Relaxed structures from a DFT study of a Si dangling bond (backed by two Si and one Ge, a model of the Pb1 centre) near the interface of SiO2 on Si0.5Ge0.5(001) strained to Si

They can include metastable forms and reference structures, such as a clean host or a free molecule. Learned potentials proposed many of the starting structures, and made any amorphous part.

A reaction's end (Ge44H8NO69Si89, net moment 1 μB), relaxed in r2SCAN:
211
Lattice="10.8886 0 0 0 10.8886 0 0.5626 0.159 30.5215" pbc="T T T"
O 2.847 8.185 0.118
O 8.361 2.691 0.241
Si 4.404 4.145 0.646
Si 1.676 7.109 0.574
Si 3.922 9.344 0.609
Si 1.315 1.276 0.705
Si 7.493 7.377 0.747
Si 9.139 9.122 0.742
Si 7.279 1.559 0.765
Si 9.427 3.81 0.827
Si 2.789 5.412 1.846
Ge 5.61 8.257 1.924
Si 2.808 0.02 1.99
Si 8.299 5.524 1.985
Ge 0.135 8.256 1.962
Ge 5.724 2.813 2.064
Si 8.28 10.843 2.111
Ge 0.09 2.665 2.162
Ge 4.192 6.791 3.284
Ge 4.208 1.411 3.356
Si 1.52 4.114 3.379
Ge 9.7 6.819 3.417
Si 1.483 9.589 3.418
Si 7.016 4.194 3.471
Si 6.867 9.581 3.467
Ge 9.611 1.297 3.55
Si 2.869 8.208 4.723
Si 2.876 2.798 4.772
Si 8.315 2.798 4.847
Ge 0.162 5.428 4.836
Ge 5.544 5.471 4.817
Si 8.294 8.224 4.778
Ge 5.525 0.036 4.859
Ge 0.14 10.847 4.919
Ge 1.539 1.427 6.215
Ge 6.951 1.43 6.23
Si 4.179 4.121 6.216
Si 9.656 4.105 6.244
Ge 1.557 6.855 6.192
Ge 6.961 6.862 6.208
Si 4.145 9.543 6.202
Si 9.599 9.521 6.252
Ge 5.57 2.811 7.633
Si 8.29 5.447 7.6
Si 2.857 5.463 7.619
Ge 11.026 8.207 7.619
Ge 5.568 8.254 7.619
Si 2.83 10.892 7.607
Si 8.28 10.905 7.623
Ge 0.152 2.793 7.655
Ge 4.167 1.4 8.993
Ge 9.624 1.392 9.038
Si 1.533 4.143 9.043
Si 6.97 4.134 9.03
Ge 4.189 6.848 9.034
Ge 9.638 6.808 9.01
Si 1.496 9.569 9.021
Si 6.94 9.593 9.035
Si 2.87 2.792 10.417
Si 8.294 2.798 10.439
Ge 5.59 5.46 10.438
Si 8.295 8.216 10.372
Si 2.841 8.251 10.422
Ge 5.542 10.94 10.425
Ge 11.012 10.889 10.446
Ge 11.025 5.451 10.453
Ge 1.542 1.408 11.822
Ge 6.909 1.451 11.847
Si 4.2 4.123 11.829
Ge 6.993 6.858 11.829
Si 9.586 9.537 11.793
Si 4.154 9.614 11.819
Si 9.646 4.111 11.851
Ge 1.52 6.869 11.853
Ge 11.032 2.758 13.233
Si 2.885 5.459 13.22
Si 8.328 5.466 13.246
Ge 10.964 8.245 13.233
Ge 5.576 8.29 13.156
Si 8.206 10.848 13.15
Ge 5.549 2.848 13.322
Si 2.854 10.938 13.277
Ge 9.591 1.273 14.495
Si 1.562 4.101 14.6
Ge 4.254 6.901 14.574
Si 1.441 9.604 14.612
Si 6.903 9.569 14.641
Si 7 4.192 14.692
Ge 9.625 6.85 14.7
Ge 4.181 1.42 14.752
Si 8.337 2.702 15.923
Si 2.817 8.252 15.912
Ge 11.088 5.44 16.01
Si 10.93 10.889 15.985
Si 3.012 2.998 16.116
Ge 5.809 5.761 16.063
Si 8.254 8.272 16.058
Ge 5.609 10.919 16.137
O 0.837 1.157 16.771
Si 9.97 3.733 17.176
Si 4.217 4.619 17.243
Si 1.815 6.647 17.266
Si 3.99 9.64 17.349
Si 7.297 1.19 17.39
Si 9.419 9.777 17.371
O 2.395 2.664 17.622
Ge 6.937 7.187 17.745
O 3.026 5.649 17.788
O 8.378 10.947 17.913
Si 0.796 2.341 17.977
H 3.055 10.59 18.018
O 4.984 4.017 18.559
O 1.094 7.198 18.632
O 6.735 1.999 18.696
O 9.946 8.93 18.693
H 1.422 4.7 18.862
Si 5.32 8.531 18.877
O 11.236 1.345 19.211
Si 6.263 3.408 19.333
N 1.167 3.849 19.349
O 7.536 4.43 19.39
O 9.61 6.325 19.388
Si 10.615 7.618 19.381
Si 8.013 5.985 19.595
O 5.95 9.77 19.776
H 2.013 3.594 19.855
H 0.445 4.083 20.021
O 4.676 7.485 19.985
Si 10.891 1.122 20.753
O 5.738 3.132 20.826
O 11.024 7.991 20.902
O 9.284 1.004 21.027
O 7.776 6.306 21.192
O 0.674 10.607 21.218
O 4.693 0.742 21.305
Si 5.614 10.308 21.271
O 0.584 2.361 21.615
O 3.192 2.832 21.58
Si 4.497 7.576 21.597
Si 4.71 2.298 21.742
Si 10.921 9.276 21.877
O 3.001 7.06 21.957
O 4.796 9.119 22.031
O 7.01 10.705 21.969
O 1.527 4.746 22.188
O 9.344 9.536 22.169
Si 8.578 10.963 22.164
Si 1.789 3.128 22.36
O 5.529 6.631 22.396
Si 7.032 6.095 22.625
Si 2.355 5.935 22.927
O 7.019 4.535 23.087
O 5.252 2.513 23.254
O 0.814 9.007 23.256
O 8.802 0.808 23.579
O 3.572 5.167 23.662
O 7.698 6.949 23.836
O 1.782 2.589 23.867
Si 6.272 3.478 24.072
O 1.444 6.615 24.066
Si 0.687 7.978 24.49
H 2.226 3.095 24.558
O 10.04 7.627 24.744
O 7.309 2.54 24.872
Si 8.155 1.169 25.003
O 5.443 4.314 25.188
Si 4.026 5.077 25.202
Si 8.571 7.181 25.183
O 7.206 10.816 25.468
O 4.141 6.548 25.837
O 1.317 8.617 25.813
O 2.846 4.189 25.885
O 9.389 1.43 26.014
O 8.664 5.782 26.011
O 7.979 8.36 26.138
O 5.46 8.839 26.233
H 2.842 10.569 26.339
Si 6.912 9.548 26.439
O 0.801 2.717 26.705
Si 4.58 7.66 26.932
Si 2.152 9.423 26.939
Si 10.193 2.239 27.152
Si 2.087 3.57 27.176
O 9.365 3.6 27.48
Si 8.978 5.179 27.484
O 3.256 8.371 27.538
O 3.157 2.604 27.898
O 5.306 4.18 27.937
O 6.959 10.152 27.95
O 1.687 4.798 28.132
O 10.222 6.031 28.122
O 5.449 6.86 28.051
O 1.131 9.965 28.074
O 5.449 1.47 28.229
O 10.378 1.194 28.38
O 7.638 5.355 28.366
Si 4.624 2.826 28.539
Si 6.052 5.465 28.622
Si 6.191 0.237 28.994
Si 0.593 5.563 29.043
Si 11.048 10.775 29.082
O 9.931 9.76 29.684
O 1.38 6.774 29.771
H 7.76 7.309 29.836
O 5.092 10.241 29.795
O 7.26 0.919 29.986
O 4.493 3.11 30.128
O 10.887 4.509 30.1
H 2.438 2.344 30.23
O 5.774 5.395 30.223
O 0.973 0.351 30.393

A reaction's end (Ge44H8NO69Si89, net moment 1 μB), relaxed in r2SCAN:
211
Lattice="10.8886 0 0 0 10.8886 0 0.5626 0.159 30.5215" pbc="T T T"
O 2.847 8.176 0.113
O 8.368 2.684 0.232
Si 4.375 4.152 0.637
Si 1.674 7.104 0.57
Si 3.923 9.333 0.612
Si 1.311 1.258 0.702
Si 7.484 7.368 0.745
Si 9.126 9.115 0.735
Si 7.274 1.56 0.751
Si 9.435 3.8 0.825
Si 2.775 5.41 1.854
Ge 5.605 8.246 1.931
Si 2.809 0.012 1.987
Ge 5.713 2.817 2.043
Si 8.3 5.515 1.977
Ge 0.126 8.252 1.951
Si 8.267 10.837 2.1
Ge 0.091 2.651 2.162
Ge 4.185 6.783 3.29
Ge 4.206 1.411 3.35
Si 1.514 4.105 3.383
Ge 9.695 6.816 3.413
Si 1.478 9.582 3.412
Ge 9.6 1.286 3.544
Si 7.01 4.187 3.459
Si 6.863 9.575 3.468
Si 2.861 8.202 4.722
Si 2.874 2.793 4.774
Si 8.307 2.793 4.837
Ge 0.155 5.422 4.835
Ge 5.543 5.461 4.816
Si 8.292 8.221 4.777
Ge 5.52 0.032 4.856
Ge 0.133 10.839 4.913
Ge 1.531 1.419 6.213
Ge 6.951 1.422 6.228
Si 4.179 4.114 6.22
Si 9.648 4.096 6.238
Ge 1.555 6.845 6.194
Ge 6.961 6.856 6.208
Si 4.138 9.536 6.199
Si 9.598 9.514 6.254
Ge 5.572 2.804 7.634
Si 8.287 5.435 7.594
Si 2.856 5.456 7.619
Ge 5.563 8.25 7.615
Ge 11.026 8.202 7.62
Si 2.819 10.878 7.599
Si 8.278 10.899 7.619
Ge 0.145 2.793 7.651
Ge 4.154 1.389 8.98
Ge 9.614 1.395 9.039
Si 1.529 4.138 9.043
Si 6.977 4.126 9.032
Ge 4.182 6.847 9.041
Ge 9.633 6.797 9.005
Si 1.501 9.558 9.026
Si 6.939 9.588 9.03
Si 2.87 2.788 10.405
Ge 5.597 5.454 10.433
Si 8.292 8.206 10.359
Si 2.843 8.251 10.437
Ge 5.525 10.924 10.407
Ge 11.013 10.886 10.436
Si 8.29 2.796 10.451
Ge 11.029 5.449 10.455
Ge 1.562 1.39 11.813
Ge 6.87 1.445 11.836
Si 4.196 4.119 11.812
Ge 6.998 6.853 11.83
Si 9.583 9.529 11.768
Si 4.156 9.613 11.834
Si 9.654 4.111 11.856
Ge 1.528 6.858 11.87
Si 8.152 10.8 13.088
Ge 11.065 2.758 13.214
Si 2.905 5.437 13.215
Si 8.337 5.467 13.245
Ge 5.574 8.277 13.172
Ge 10.983 8.289 13.219
Ge 5.511 2.85 13.328
Si 2.873 10.944 13.296
Ge 9.558 1.236 14.362
Si 1.633 4.059 14.606
Ge 4.248 6.883 14.597
Si 1.479 9.608 14.635
Si 6.981 4.194 14.669
Ge 9.648 6.883 14.675
Si 6.918 9.549 14.655
Ge 4.162 1.438 14.825
Si 8.317 2.631 15.806
Ge 0.344 5.514 15.917
Si 10.838 10.848 15.87
Si 2.824 8.238 15.953
Ge 5.801 5.733 16.086
Si 8.262 8.253 16.088
Ge 5.634 10.918 16.145
Si 3.007 3.017 16.242
O 0.5 1.358 16.596
Si 9.656 4.141 16.914
Si 7.328 1.192 17.383
Si 4.244 4.632 17.359
Si 1.862 6.643 17.369
Si 4.009 9.647 17.351
Si 9.427 9.769 17.38
H 8.705 5.078 17.529
O 2.262 2.662 17.762
Ge 6.932 7.174 17.783
O 8.443 0.102 17.93
O 3.062 5.657 17.912
Si 0.826 2.006 17.998
H 3.078 10.609 18.021
N 10.506 3.334 18.393
O 6.863 2.069 18.684
O 5.069 4.058 18.657
O 1.104 7.213 18.696
O 9.982 8.969 18.72
H 10.961 4.071 18.939
Si 5.33 8.557 18.892
H 9.773 2.967 19.009
O 0.56 0.967 19.185
Si 6.357 3.429 19.397
O 7.634 4.446 19.53
O 9.637 6.392 19.502
Si 10.649 7.68 19.454
Si 8.035 6.038 19.687
O 5.971 9.816 19.756
O 4.689 7.546 20.03
Si 11.061 1.096 20.76
O 5.878 3.066 20.88
O 9.449 1.058 21.003
O 11.088 8.118 20.951
O 0.731 2.543 21.194
O 4.712 0.743 21.337
O 7.79 6.368 21.276
Si 5.694 10.355 21.26
O 3.305 2.91 21.533
O 0.826 10.7 21.473
Si 4.554 7.64 21.646
Si 4.773 2.302 21.765
O 1.636 4.913 21.904
O 7.113 10.825 21.852
O 3.034 7.245 22.046
Si 10.997 9.339 22.005
Si 8.661 0.184 22.149
Si 1.843 3.3 22.103
O 4.978 9.149 22.085
O 9.42 9.646 22.238
O 5.511 6.598 22.412
Si 7.019 6.101 22.685
Si 2.368 6.011 22.853
O 7.036 4.535 23.125
O 5.272 2.506 23.29
O 0.835 9.006 23.392
O 8.789 0.969 23.543
O 1.566 2.782 23.599
O 3.531 5.181 23.61
O 7.622 6.967 23.913
O 1.372 6.546 24
Si 6.266 3.493 24.114
H 2.002 3.192 24.355
Si 0.659 7.889 24.544
O 9.999 7.568 24.729
Si 8.146 1.2 25.004
O 7.277 2.564 24.958
O 5.402 4.357 25.174
Si 3.972 5.096 25.158
Si 8.54 7.168 25.233
O 7.236 10.795 25.403
O 2.797 4.19 25.82
O 4.081 6.57 25.799
O 1.277 8.409 25.922
O 9.381 1.413 26.019
O 8.625 5.766 26.05
O 8.005 8.372 26.184
O 5.479 8.825 26.178
H 2.721 10.473 26.206
Si 6.917 9.557 26.415
O 0.789 2.702 26.652
Si 4.591 7.659 26.893
Si 2.122 9.351 26.939
Si 10.197 2.226 27.149
Si 2.066 3.571 27.126
O 9.372 3.584 27.489
Si 8.965 5.158 27.516
O 3.303 8.395 27.543
O 3.139 2.617 27.855
O 5.296 4.17 27.92
O 6.934 10.188 27.91
O 5.475 6.84 27.983
O 1.656 4.797 28.082
O 10.201 6.024 28.143
O 1.138 9.941 28.079
O 5.407 1.467 28.233
O 10.404 1.182 28.371
O 7.629 5.311 28.405
Si 4.593 2.83 28.528
Si 6.037 5.452 28.611
Si 6.174 0.245 28.988
Si 0.592 5.552 29.038
Si 11.05 10.756 29.084
O 9.92 9.75 29.672
O 1.395 6.757 29.756
H 7.739 7.305 29.835
O 5.105 10.225 29.797
O 7.257 0.934 29.959
O 4.448 3.127 30.112
O 10.907 4.49 30.098
H 2.417 2.315 30.206
O 5.718 5.414 30.202
O 0.968 0.324 30.4

A reaction's end (Ge44H8NO69Si89, net moment 1 μB), relaxed in r2SCAN:
211
Lattice="10.8886 0 0 0 10.8886 0 0.5626 0.159 30.5215" pbc="T T T"
O 2.866 8.159 0.125
O 8.385 2.666 0.246
Si 4.398 4.156 0.639
Si 1.693 7.088 0.59
Si 3.939 9.317 0.624
Si 1.323 1.243 0.713
Si 9.14 9.105 0.744
Si 7.287 1.546 0.768
Si 9.451 3.781 0.84
Si 7.502 7.351 0.759
Si 2.796 5.396 1.873
Ge 5.62 8.227 1.944
Ge 5.723 2.803 2.05
Si 8.314 5.495 1.991
Ge 0.139 8.233 1.963
Si 2.815 10.875 2.001
Si 8.279 10.819 2.118
Ge 0.106 2.632 2.18
Ge 4.204 6.763 3.31
Ge 4.219 1.387 3.358
Si 1.533 4.082 3.399
Ge 9.712 6.79 3.428
Si 1.493 9.551 3.429
Si 7.026 4.161 3.474
Si 6.878 9.552 3.485
Ge 9.619 1.261 3.563
Si 2.874 8.173 4.745
Si 2.888 2.762 4.789
Ge 5.557 5.429 4.833
Si 8.304 8.19 4.793
Si 8.32 2.763 4.857
Ge 0.168 5.392 4.854
Ge 0.148 10.803 4.93
Ge 5.529 10.894 4.872
Ge 1.553 1.376 6.226
Ge 6.962 1.391 6.249
Si 4.192 4.078 6.237
Ge 1.567 6.811 6.216
Ge 6.975 6.821 6.224
Si 4.152 9.505 6.221
Si 9.662 4.059 6.263
Si 9.609 9.479 6.272
Si 2.865 5.412 7.637
Si 8.295 5.4 7.617
Ge 0.145 8.165 7.641
Ge 5.573 8.208 7.632
Si 2.838 10.844 7.63
Si 8.285 10.857 7.638
Ge 0.159 2.732 7.663
Ge 5.582 2.771 7.657
Ge 4.182 1.349 9.019
Si 1.55 4.068 9.05
Ge 9.642 6.759 9.032
Si 1.508 9.521 9.048
Si 6.948 9.543 9.049
Ge 9.628 1.339 9.065
Si 6.981 4.094 9.062
Ge 4.194 6.8 9.059
Si 2.889 2.74 10.445
Ge 11.031 5.365 10.443
Si 2.849 8.203 10.447
Si 8.292 8.166 10.389
Ge 5.555 10.877 10.447
Si 8.304 2.753 10.462
Ge 5.594 5.411 10.474
Ge 11.016 10.826 10.479
Ge 1.564 1.344 11.843
Ge 1.543 6.754 11.832
Si 9.586 9.46 11.822
Si 4.157 9.566 11.847
Ge 6.929 1.394 11.867
Si 4.213 4.063 11.873
Si 9.649 4.065 11.877
Ge 6.998 6.816 11.867
Ge 11.071 2.729 13.239
Ge 10.942 8.07 13.192
Ge 5.576 8.254 13.203
Si 8.223 10.794 13.173
Si 2.901 5.401 13.257
Si 8.324 5.411 13.274
Si 2.853 10.867 13.31
Ge 5.574 2.791 13.361
Ge 9.636 1.226 14.493
Si 1.445 9.397 14.514
Ge 4.254 6.85 14.631
Si 1.572 4.067 14.654
Si 7.016 4.159 14.745
Si 6.896 9.565 14.679
Ge 4.173 1.392 14.793
Ge 9.604 6.766 14.776
Si 10.936 10.651 15.837
Si 8.363 2.632 15.926
Si 2.78 8.168 15.964
Ge 11.105 5.375 16.116
Ge 5.81 5.713 16.13
Si 8.254 8.274 16.073
Si 3.052 3.002 16.161
Ge 5.591 10.9 16.2
O 1.198 0.695 16.568
Si 10.191 3.433 17.12
Si 4.202 4.617 17.341
Si 7.313 1.181 17.417
Si 1.812 6.58 17.394
Si 3.919 9.626 17.367
Si 9.422 9.772 17.376
Si 0.938 1.846 17.654
O 2.388 2.562 17.67
Ge 6.878 7.27 17.734
O 3.038 5.629 17.935
O 8.429 10.974 17.954
H 3.023 10.561 18.098
O 4.932 3.936 18.642
O 6.91 2.119 18.719
O 1.069 7.179 18.722
O 9.979 8.982 18.72
Si 5.28 8.585 18.884
O 0.45 1.161 19.049
N 9.767 3.557 18.954
H 8.911 4.094 19.133
H 9.537 2.625 19.3
Si 6.269 3.455 19.374
O 7.423 4.633 19.417
Si 10.605 7.67 19.442
H 10.515 3.928 19.54
O 9.529 6.427 19.453
Si 7.902 6.211 19.661
O 5.918 9.866 19.721
O 4.747 7.545 20.056
Si 11.068 1.15 20.641
O 5.886 3.13 20.891
O 9.458 1.138 20.965
O 11.024 8.089 20.952
O 0.764 2.556 21.169
Si 5.681 10.409 21.229
O 4.706 0.802 21.324
O 7.726 6.441 21.271
O 0.813 10.694 21.268
O 3.321 2.979 21.548
Si 4.562 7.684 21.664
Si 4.778 2.354 21.77
O 7.116 10.884 21.78
O 1.613 4.948 21.9
Si 10.986 9.382 21.92
O 3.035 7.281 22.025
Si 8.659 0.257 22.102
Si 1.844 3.336 22.094
O 4.974 9.207 22.07
O 9.422 9.724 22.184
O 5.499 6.672 22.497
Si 7.011 6.16 22.711
Si 2.348 6.058 22.836
O 7.037 4.588 23.133
O 5.289 2.541 23.292
O 0.842 9.101 23.311
O 8.753 1.022 23.51
O 1.556 2.811 23.587
O 3.496 5.224 23.613
O 7.676 7.011 23.913
O 1.348 6.633 23.958
Si 6.269 3.537 24.119
H 1.98 3.227 24.346
Si 0.682 8.006 24.49
O 10.025 7.71 24.74
Si 8.139 1.233 24.989
O 7.276 2.605 24.967
O 5.39 4.402 25.164
Si 3.953 5.13 25.156
Si 8.586 7.229 25.237
O 7.234 10.824 25.398
O 2.792 4.207 25.819
O 4.061 6.599 25.804
O 1.358 8.544 25.832
O 9.387 1.437 25.991
O 8.71 5.82 26.036
O 8.005 8.402 26.196
O 5.48 8.844 26.18
H 2.792 10.576 26.302
Si 6.915 9.585 26.414
O 0.799 2.697 26.652
Si 4.586 7.681 26.898
Si 2.154 9.42 26.941
Si 10.198 2.236 27.136
Si 2.071 3.574 27.125
O 9.386 3.606 27.47
Si 8.99 5.184 27.505
O 3.301 8.424 27.549
O 3.15 2.623 27.851
O 5.305 4.175 27.916
O 6.935 10.207 27.91
O 5.462 6.85 27.986
O 1.656 4.793 28.085
O 1.119 9.949 28.065
O 10.212 6.032 28.179
O 5.411 1.472 28.252
O 10.383 1.184 28.357
O 7.63 5.338 28.357
Si 4.6 2.84 28.531
Si 6.043 5.462 28.6
Si 6.178 0.248 29.002
Si 0.604 5.54 29.059
Si 11.04 10.765 29.079
O 9.922 9.753 29.683
O 1.417 6.737 29.778
H 7.759 7.285 29.848
O 5.116 10.217 29.81
O 7.266 0.926 29.974
O 4.453 3.143 30.113
O 10.924 4.468 30.111
H 2.455 2.304 30.235
O 5.747 5.411 30.197
O 0.968 0.34 30.385

A reaction's end (Ge44H8NO69Si89, net moment 1 μB), relaxed in r2SCAN:
211
Lattice="10.8886 0 0 0 10.8886 0 0.5626 0.159 30.5215" pbc="T T T"
O 2.843 8.17 0.128
O 8.363 2.678 0.245
Si 4.37 4.151 0.638
Si 1.667 7.095 0.575
Si 3.921 9.327 0.616
Si 1.301 1.255 0.703
Si 9.122 9.113 0.743
Si 7.269 1.552 0.759
Si 9.427 3.798 0.833
Si 7.479 7.364 0.756
Si 2.772 5.407 1.866
Ge 5.6 8.242 1.942
Ge 5.707 2.812 2.047
Si 8.291 5.511 1.99
Ge 0.121 8.244 1.959
Si 2.801 10.895 1.991
Si 8.264 10.834 2.114
Ge 0.087 2.65 2.169
Ge 4.181 6.78 3.303
Ge 4.199 1.406 3.356
Si 1.508 4.101 3.396
Ge 9.69 6.811 3.424
Si 1.473 9.573 3.419
Si 7.002 4.179 3.47
Si 6.858 9.572 3.481
Ge 9.602 1.285 3.557
Si 2.856 8.199 4.738
Si 2.869 2.785 4.787
Ge 0.148 5.42 4.848
Ge 5.536 5.454 4.829
Si 8.286 8.213 4.792
Ge 5.513 0.031 4.868
Si 8.305 2.789 4.855
Ge 0.131 10.829 4.923
Ge 1.533 1.402 6.224
Ge 6.941 1.422 6.243
Si 4.173 4.108 6.236
Ge 1.545 6.843 6.208
Ge 6.952 6.848 6.221
Si 4.134 9.536 6.217
Si 9.644 4.097 6.259
Si 9.591 9.511 6.268
Si 8.279 5.438 7.625
Si 2.846 5.452 7.636
Ge 5.556 8.241 7.631
Ge 11.017 8.198 7.639
Si 2.826 10.881 7.635
Si 8.268 10.897 7.638
Ge 0.146 2.773 7.657
Ge 5.566 2.801 7.657
Ge 4.168 1.391 9.026
Ge 9.628 6.803 9.035
Si 1.487 9.557 9.048
Si 6.925 9.583 9.049
Ge 9.608 1.393 9.052
Si 1.532 4.107 9.051
Si 6.957 4.128 9.064
Ge 4.177 6.84 9.054
Ge 11.007 5.401 10.444
Si 8.278 8.216 10.395
Si 2.882 2.789 10.457
Si 8.282 2.79 10.474
Ge 5.568 5.452 10.472
Si 2.828 8.234 10.454
Ge 5.542 10.926 10.461
Ge 11.001 10.895 10.459
Ge 1.537 1.404 11.842
Ge 1.52 6.781 11.838
Si 9.574 9.549 11.803
Ge 6.91 1.436 11.896
Si 4.208 4.113 11.901
Si 9.634 4.105 11.89
Ge 6.974 6.855 11.853
Si 4.139 9.609 11.854
Ge 10.926 8.144 13.143
Ge 5.561 8.284 13.19
Si 8.235 10.865 13.216
Ge 11.055 2.773 13.263
Si 2.866 5.432 13.298
Si 8.306 5.469 13.279
Si 2.827 10.932 13.311
Ge 5.567 2.832 13.401
Si 1.419 9.446 14.494
Ge 9.631 1.319 14.561
Ge 4.236 6.902 14.623
Si 1.521 4.104 14.715
Ge 9.598 6.855 14.722
Si 6.879 9.585 14.663
Ge 4.13 1.441 14.817
Si 7.032 4.2 14.778
Si 10.916 10.678 15.85
Si 8.439 2.759 16.029
Si 2.788 8.253 15.954
Ge 11.058 5.479 16.084
Ge 5.756 5.728 16.116
Si 8.209 8.271 16.075
Ge 5.576 10.929 16.154
Si 2.97 3.006 16.251
O 1.234 0.595 16.639
Si 1.772 6.682 17.332
Si 7.256 1.231 17.356
Si 4.159 4.654 17.378
Si 3.972 9.652 17.368
Si 9.362 9.794 17.368
O 2.263 2.557 17.721
Si 0.924 1.633 17.833
Si 9.945 2.987 17.832
Ge 6.89 7.194 17.753
O 8.349 0.105 17.883
O 2.965 5.678 17.89
H 3.115 10.589 18.139
N 10.849 4.392 18.329
O 6.673 2.073 18.638
H 0.925 4.236 18.597
O 4.967 4.112 18.693
O 1.037 7.292 18.667
O 9.923 9.059 18.734
H 10.426 5.093 18.924
Si 5.303 8.546 18.88
H 9.191 2.505 19.007
O 0.727 0.824 19.225
Si 6.299 3.473 19.354
O 7.576 4.509 19.35
O 9.541 6.533 19.512
Si 10.61 7.781 19.457
Si 7.958 6.085 19.646
O 5.962 9.809 19.72
O 4.695 7.534 20.038
Si 11.102 1.079 20.739
O 5.903 3.159 20.878
O 11.084 8.188 20.948
O 9.486 0.989 20.983
O 0.739 2.539 21.166
O 7.702 6.326 21.243
Si 5.707 10.37 21.221
O 4.777 0.795 21.278
O 3.324 2.927 21.512
O 0.852 10.736 21.577
Si 4.802 2.345 21.735
Si 4.538 7.67 21.651
O 7.144 10.768 21.818
O 1.649 4.915 21.889
O 4.939 9.196 22.049
Si 8.682 0.17 22.143
Si 1.847 3.295 22.065
O 3.023 7.255 22.05
Si 11.023 9.367 22.058
O 9.448 9.646 22.339
O 5.497 6.665 22.468
Si 6.993 6.115 22.691
Si 2.373 6.003 22.847
O 7.011 4.56 23.157
O 5.286 2.513 23.273
O 0.874 8.973 23.423
O 8.746 1.012 23.514
O 1.581 2.782 23.57
O 3.546 5.184 23.605
O 7.659 6.978 23.89
O 1.383 6.512 24.015
Si 6.253 3.497 24.126
H 2.02 3.202 24.318
Si 0.682 7.857 24.566
O 10.023 7.543 24.767
Si 8.135 1.211 24.989
O 7.262 2.573 24.982
O 5.378 4.338 25.197
Si 3.962 5.1 25.158
Si 8.547 7.166 25.23
O 7.236 10.799 25.401
O 2.778 4.206 25.822
O 4.081 6.57 25.81
O 9.381 1.413 25.999
O 1.298 8.368 25.952
O 8.6 5.764 26.058
O 8.009 8.375 26.176
O 5.484 8.822 26.18
H 2.71 10.46 26.219
Si 6.921 9.559 26.407
O 0.788 2.694 26.657
Si 4.6 7.657 26.899
Si 2.127 9.333 26.955
Si 10.192 2.216 27.136
Si 2.062 3.568 27.122
O 9.369 3.576 27.488
Si 8.96 5.149 27.515
O 3.321 8.396 27.568
O 3.145 2.616 27.847
O 5.305 4.165 27.933
O 6.934 10.186 27.908
O 5.489 6.837 27.988
O 1.655 4.779 28.101
O 10.202 6.014 28.139
O 1.14 9.921 28.097
O 5.406 1.463 28.251
O 10.394 1.164 28.358
O 7.638 5.301 28.427
Si 4.592 2.829 28.531
Si 6.045 5.449 28.618
Si 6.176 0.236 28.99
Si 0.587 5.544 29.039
Si 11.043 10.747 29.082
O 9.913 9.744 29.683
O 1.391 6.749 29.763
H 7.734 7.302 29.846
O 5.109 10.213 29.805
O 7.258 0.917 29.972
O 4.436 3.13 30.117
O 10.895 4.495 30.11
H 2.414 2.31 30.209
O 5.717 5.415 30.211
O 0.95 0.327 30.404
